Task: estimate the HSE06-D3(BJ)//r²SCAN+rVV10 result for the reaction SiHCl3(g) → SiCl3* + H* (dissociative adsorption) at the two atoms of one dimer (bare Si and bare Si) on (2×1)-reconstructed Si(001) slab with the remaining surface sites capped by Cl atoms (cell area 2.36 nm²) (remark: not checked against measurements).
Answer: initial-state adsorption energy ΔE_ads (negative if energetically favourable) -0.77 eV and E(product) − E(separated reactants) -2.37 eV